Simulation summary

PBEsol predicts that amorphous Ru50Nb50 (melt-quenched) (remark: a learned potential made the glass) has a typical distance from Nb to the nearest Nb of 2.85 Å, a typical distance from Nb to the nearest Ru of 2.56 Å and a typical distance from Ru to the nearest Ru of 2.63 Å.